Relaxed structures from a DFT study of a free-standing (111) film of 5 cation layers cut from cubic (Fm-3m) HfO2; with 2 × (O replaced by 2 F) on each face per 44 Å² cell

They can include metastable forms, forms that only their symmetry keeps from distorting, and reference structures, such as a clean host or a free molecule. Many lattices were held, and may come from another functional. Learned potentials proposed many of the starting structures, and made any amorphous part.

A film (8 F, 20 Hf and 36 O atoms), relaxed in r2SCAN+rVV10:
64
Lattice="7.1274 0 0 3.5637 6.1725 0 0 0 30.5" pbc="T T F"
F 3.771 2.182 6.979
F 9.117 5.269 6.979
F 5.97 1.394 8.165
F 4.188 4.48 8.165
O 1.879 1.091 8.6
O 7.225 4.177 8.6
Hf 3.772 2.183 8.863
Hf 9.117 5.269 8.863
Hf 7.482 2.268 9.267
Hf 5.7 5.355 9.267
O 4.057 0.29 9.591
O 2.275 3.376 9.591
O 5.332 3.083 10.004
O 10.678 6.17 10.004
O 7.529 2.295 11.258
O 5.748 5.381 11.258
O 3.517 2.035 11.663
O 8.863 5.122 11.663
Hf 0.076 0.048 12.044
Hf 5.422 3.134 12.044
Hf 3.747 0.11 12.318
Hf 1.965 3.197 12.318
O 5.664 1.217 12.733
O 3.882 4.303 12.733
O 1.645 0.954 13.108
O 6.99 4.041 13.108
O 3.816 0.15 14.332
O 2.033 3.237 14.332
O 5.163 2.985 14.698
O 10.508 6.071 14.698
Hf 1.73 1.003 15.135
Hf 7.075 4.089 15.135
Hf 5.39 1.059 15.364
Hf 3.608 4.145 15.364
O 7.302 2.163 15.801
O 5.521 5.249 15.801
O 3.304 1.912 16.167
O 8.649 4.999 16.167
O 5.474 1.108 17.392
O 3.693 4.194 17.391
O 1.457 0.844 17.766
O 6.802 3.931 17.766
Hf 3.373 1.951 18.181
Hf 8.719 5.037 18.181
Hf 7.044 2.013 18.455
Hf 5.262 5.099 18.455
O 3.603 0.026 18.837
O 1.821 3.112 18.835
O 4.935 2.854 19.242
O 10.281 5.94 19.241
O 7.133 2.065 20.494
O 5.351 5.151 20.496
O 3.063 1.773 20.907
O 8.409 4.858 20.907
Hf 4.983 2.881 21.232
Hf 10.329 5.966 21.232
Hf 8.693 2.965 21.637
Hf 6.912 6.052 21.633
O 5.24 0.971 21.898
O 3.459 4.058 21.899
F 1.149 0.669 22.334
F 6.497 3.753 22.334
F 8.695 2.965 23.521
F 6.911 6.051 23.516

A film (8 F, 20 Hf and 36 O atoms), relaxed in r2SCAN+rVV10:
64
Lattice="7.1274 0 0 3.5637 6.1725 0 0 0 30.5" pbc="T T F"
F 3.564 1.83 7.006
F 7.128 1.829 7.01
F 1.785 0.323 8.188
F 5.345 0.323 8.188
O 3.563 4.013 8.621
O 7.127 4.013 8.623
Hf 3.563 1.827 8.89
Hf 7.127 1.829 8.894
Hf 5.344 4.747 9.287
Hf 8.908 4.747 9.287
O 1.782 2.529 9.621
O 5.344 2.529 9.62
O 3.565 0.024 10.026
O 7.128 0.023 10.024
O 5.345 4.692 11.276
O 8.911 4.692 11.276
O 3.564 2.114 11.677
O 7.127 2.114 11.673
Hf 3.564 6.088 12.066
Hf 7.128 6.089 12.067
Hf 1.782 2.882 12.324
Hf 5.346 2.882 12.325
O 1.781 0.668 12.753
O 5.346 0.668 12.754
O 3.564 4.271 13.118
O 7.128 4.271 13.116
O 1.782 2.799 14.338
O 5.347 2.8 14.339
O 3.564 0.204 14.692
O 7.128 0.204 14.694
Hf 3.564 4.17 15.146
Hf 7.127 4.169 15.145
Hf 1.782 0.975 15.355
Hf 5.345 0.975 15.355
O 5.346 4.94 15.808
O 8.909 4.94 15.807
O 3.564 2.344 16.162
O 7.129 2.345 16.163
O 1.783 0.873 17.384
O 5.346 0.873 17.384
O 3.564 4.476 17.746
O 7.129 4.476 17.748
Hf 3.565 2.262 18.176
Hf 7.129 2.263 18.177
Hf 5.346 5.228 18.434
Hf 8.91 5.229 18.434
O 1.783 3.031 18.827
O 5.347 3.031 18.825
O 3.565 0.453 19.225
O 7.127 0.453 19.224
O 5.345 5.121 20.475
O 8.909 5.121 20.476
O 3.566 2.615 20.881
O 7.129 2.615 20.88
Hf 3.567 0.398 21.214
Hf 7.13 0.397 21.214
Hf 5.348 3.317 21.61
Hf 8.911 3.316 21.609
O 1.784 1.132 21.878
O 5.348 1.132 21.879
F 3.565 4.822 22.313
F 7.126 4.822 22.313
F 5.346 3.314 23.494
F 8.909 3.316 23.493

A film (8 F, 20 Hf and 36 O atoms), relaxed in r2SCAN+rVV10:
64
Lattice="7.1274 0 0 3.5637 6.1725 0 0 0 31.1" pbc="T T F"
F 7.373 1.737 7.012
F 3.47 1.549 7.487
F 5.751 0.073 8.238
F 1.599 0.009 8.438
O 7.468 3.819 8.681
Hf 7.351 1.599 8.897
O 3.745 3.893 9.046
Hf 3.722 1.79 9.348
Hf 5.716 4.473 9.407
Hf 9.107 4.702 9.545
O 5.635 2.37 9.597
O 1.854 2.305 10.02
O 7.296 6.009 10.079
O 6.951 0.032 10.422
O 5.697 4.441 11.364
O 8.839 4.539 11.576
O 3.855 1.996 11.676
O 7.188 2.085 12.236
Hf 7.235 5.87 12.182
Hf 2.028 2.655 12.403
Hf 3.552 6.125 12.404
O 1.929 0.544 12.648
Hf 5.439 2.899 12.718
O 5.286 0.564 13.199
O 3.719 4.193 13.207
O 6.888 4.378 13.586
O 2.104 2.59 14.404
O 0.175 0.195 14.778
O 5.222 2.762 14.765
O 3.518 0.268 15.325
Hf 3.549 4.056 15.286
Hf 5.485 0.833 15.509
Hf 6.966 4.322 15.591
Hf 1.775 1.1 15.815
O 8.933 4.887 15.775
O 7.23 2.394 16.336
O 5.148 4.961 16.323
O 3.22 2.565 16.696
O 5.563 0.777 17.514
O 1.605 0.963 17.894
O 7.165 4.592 17.901
Hf 7.011 2.257 18.383
O 3.394 4.612 18.452
Hf 3.295 2.501 18.697
Hf 5.335 5.202 18.696
O 5.262 3.071 18.863
Hf 8.779 5.458 18.918
O 8.595 3.16 19.424
O 3.613 0.617 19.524
O 6.755 0.715 19.737
O 5.501 5.124 20.678
O 8.718 5.321 21.022
O 3.469 2.852 21.079
O 6.816 2.787 21.504
Hf 3.343 0.455 21.555
Hf 6.735 0.684 21.694
Hf 8.728 3.367 21.752
O 1.578 1.264 22.054
Hf 5.1 3.558 22.203
O 4.982 1.338 22.419
F 3.725 5.149 22.662
F 6.698 5.085 22.862
F 8.981 3.608 23.612
F 5.076 3.42 24.088
